Computed values

We ran r2SCAN shifted to the HSE06 gap on monoclinic lithium diphosphate (Li4P2O7) (#14) and found that its static index of refraction (electronic only) is 1.53, its electronic dielectric constant is 2.34, its real refractive index (589 nm) is 1.54, its long-wavelength birefringence is 0.014, its optical anisotropy Δn (589 nm) is 0.014 and its ν_d is 85. We ran r2SCAN on C14 HfCr2 and found that its V_zz at the Hf nucleus is 3.19 ×10²¹ V/m², its electric field gradient asymmetry η at the hafnium nucleus is 0.01, its modulus of the hafnium nuclear quadrupole coupling e²Qq/h is 260 MHz and its highest Hf NQR frequency is 55.6 MHz. We ran r2SCAN+rVV10 on orthorhombic Ag2SbSeS2 (#36) and found that its reflectance at 450 nm is 31 %, its reflectance at 550 nm is 28 %, its reflectance at 633 nm is 26 % and its reflectance at 650 nm is 25 %. When rhombohedral Ti3Cr8Al (#160) is calculated with r2SCAN, the nearest-neighbour Cr–Cr distance is 2.38 Å, the first-neighbor distance r(Cr–Al) is 2.80 Å and the first-neighbor distance r(Ti–Cr) is 2.80 Å. When Sc2RhCuGa4 (Amm2) is calculated with r2SCAN, the colour parameter L* is 77, the CIE 1976 a* coordinate is 4, the b* value is 4 and the chroma C* is 6. We ran r2SCAN on tetragonal CoPd3 (#123) and found that its logarithmic volume derivative of the magnetic moment is -0.39 and its bulk modulus −V(∂P/∂V) is 166 GPa. When trigonal Mg3AgZn8 (#156) is calculated with r2SCAN, the colour parameter L* is 90, the CIE 1976 a* coordinate is 0.00, the b* value is -1 and the chroma C* is 1. We ran r2SCAN on monoclinic Sc4PSe2S (#10) and found that its ΔE_f is -1.92 eV atom⁻¹. When tetragonal K2AuPuO6 (#139) is calculated with r2SCAN, the first-neighbor distance r(Pu–O) is 1.83 Å, the first-neighbor distance r(Au–O) is 1.97 Å and the first-neighbor distance r(K–O) is 2.91 Å. We ran r2SCAN+U on monoclinic Ba3Ti2VO9 (#12) and found that its modulus of the vanadium nuclear quadrupole coupling e²Qq/h is 0.257 MHz and its highest V NQR frequency is 0.055 MHz. When CaAuGaAl2 (I4mm) is calculated with r2SCAN, the unscreened Drude ħω_p is 5.40 eV, the minimum unscreened ħω_p over polarizations is 5.32 eV, the first (lowest) plasmon energy is 13.19 eV, the solar absorptance α_s (opaque) is 42 %, the visible light transmittance of a 10 nm film is 15 % and the hyperbolic window width is 0.00 eV. We ran r2SCAN+U+rVV10 on Tl2MoI6 (R-3) and found that its abs(m_spin) on Mo (SOC) is 2.44 μ_B and its net spin moment μ_S from a spin-orbit calculation is 2.18 μB per formula unit. When monoclinic CeAgIBr4 (#12) is calculated with r2SCAN+rVV10, the Ag 4d PDOS per atom integrated over occupied states is 9.9, the occupied Ag 4d band center relative to the valence band maximum is -2.15 eV, the Ce 5d PDOS per atom integrated over occupied states is 2.0, the Ce 4f PDOS per atom integrated over occupied states is 1.0, the occupied Ce 4f band center relative to the valence band maximum is -0.86 eV and the I 5p PDOS per atom integrated over occupied states is 5.1. When trigonal Ba3Sc2NbO9 (#164) is calculated with r2SCAN, the Ba 5p PDOS per atom integrated over occupied states is 5.9, the occupied Ba 5p band centre relative to E_F is -10.42 eV, the Sc 3d PDOS per atom integrated over occupied states is 1.2, the occupied Sc 3d band centre relative to E_F is -2.22 eV, the Nb 4d PDOS per atom integrated over occupied states is 2.6 and the occupied Nb 4d band centre relative to E_F is -3.36 eV. When rhombohedral K3Na3PbI8 (#166) is calculated with r2SCAN+rVV10, the average K Bader charge is 0.82 e, the average Na Bader charge is 0.87 e, the average Pb Bader charge is 1.00 e and the average I Bader charge is -0.76 e. When Ni4AlSi (C2/m) is calculated with r2SCAN, the Ni 3d PDOS per atom integrated over occupied states is 8.9, the occupied Ni 3d band centre relative to E_F is -2.11 eV, the Al 3p PDOS per atom integrated over occupied states is 2.5, the occupied Al 3p band centre relative to E_F is -4.59 eV, the Si 3p PDOS per atom integrated over occupied states is 3.0 and the occupied Si 3p band centre relative to E_F is -5.33 eV. When tetragonal Fe2TiSn (#123) is calculated with r2SCAN, the unscreened Drude ħω_p is 4.31 eV, the minimum unscreened ħω_p over polarizations is 3.64 eV, the first (lowest) plasmon energy is 16.72 eV, the plasmonic FOM (−Re ε/Im ε) at 633 nm is 0.18, the solar absorptance α_s (opaque) is 42 % and the visible light transmittance of a 10 nm film is 29 %. We ran r2SCAN on hexagonal CaPd2Ga3 (#191) and found that its reflectance at 450 nm is 57 %, its reflectance at 550 nm is 60 %, its reflectance at 633 nm is 67 % and its reflectance at 650 nm is 69 %. When CoFe2(PO4)3 (R-3c) is calculated with r2SCAN+U shifted to the HSE06 gap, the refractive index perpendicular to the c axis at 589 nm is 2.40 and the n (E ∥ c, λ = 589 nm) is 2.49. We ran r2SCAN on monoclinic Mg2Cu4Au3 (#12) and found that its colour parameter L* is 87, its CIE 1976 a* coordinate is 3, its b* value is 17 and its chroma C* is 18. We ran r2SCAN+rVV10 on tetragonal RbNaMgTe2 (#119) and found that its ΔE(VB1–VB2) is 0.18 eV. When orthorhombic Ca4AgAuN (#63) is calculated with r2SCAN, the first-neighbor distance r(Ca–N) is 2.38 Å, the first-neighbor distance r(Ca–Ag) is 3.01 Å and the first-neighbor distance r(Ca–Au) is 3.03 Å. We ran r2SCAN on Zr2B3 (Cmcm) and found that its average interband ε₂ between 800 and 2500 nm is 26. We ran r2SCAN on X2-scandium oxyorthosilicate (#15) and found that its pressure coefficient of the band gap dE_g/dP is 16.4 meV/GPa, its calculated volume deformation potential of the band gap a_V is -2.07 eV, its calculated derivative of the smallest direct gap with respect to ln V is -2.25 eV and its bulk modulus −V(∂P/∂V) is 126 GPa. We ran r2SCAN on hexagonal YNi2Ga3 (#191) and found that its interband imaginary permittivity ε″ at 0.5 eV is 96, its interband imaginary permittivity ε″ at 0.75 eV is 54, its interband imaginary permittivity ε″ at 1 eV is 34, its interband imaginary permittivity ε″ at 1.25 eV is 20, its interband imaginary permittivity ε″ at 1.5 eV is 16 and its interband imaginary permittivity ε″ at 2 eV is 14. When monoclinic ordered PdSe1.5S0.5 (#12) is calculated with r2SCAN+rVV10, the 44 component of the elastic stiffness tensor in Voigt notation is 53.6 GPa, the 55 component of the elastic stiffness tensor in Voigt notation is 35.4 GPa, the 66 component of the elastic stiffness tensor in Voigt notation is 16.0 GPa, the 15 component of the elastic stiffness tensor in Voigt notation is 27.4 GPa, the 25 component of the elastic stiffness tensor in Voigt notation is 4.2 GPa and the 35 component of the elastic stiffness tensor in Voigt notation is 26.2 GPa. When monoclinic In3Ga2Bi4 (#12) is calculated with r2SCAN+rVV10, the ε_1 at 633 nm is -21 and the Im(ε) at 633 nm is 33. When tetragonal Rh3Ir (#139) is calculated with r2SCAN, the cell volume per atom is 13.8 Å³/atom. We ran HSE06 on Cu3Fe4(PO4)6 (P-1) and found that its largest unsigned sphere-projected magnetic moment among iron sites is 4.00 μ_B, its largest unsigned sphere-projected magnetic moment among copper sites is 0.82 μ_B and its largest unsigned sphere-projected magnetic moment among oxygen sites is 0.13 μ_B. We ran r2SCAN on tetragonal Ti9InGa2 (#123) and found that its calculated VBM–CBM gap is 0.00 eV. We ran r2SCAN on monoclinic ordered SrIn0.5Ga0.5 (#11) and found that its K_0 is 30 GPa. We ran r2SCAN+rVV10 shifted to the HSE06 gap on triclinic C3H15Mo3N3S4 (#2) and found that its static index of refraction (electronic only) is 2.66, its electronic dielectric constant is 7.08, its real refractive index (589 nm) is 2.42, its long-wavelength birefringence is 0.041, its optical anisotropy Δn (589 nm) is 0.043 and its photon energy at which the direct absorption coefficient reaches 1 μm⁻¹ is 1.15 eV.